Task: estimate the HSE12 result for CdAlPTe in R3m.
Answer: calculated energy band gap 1.50 eV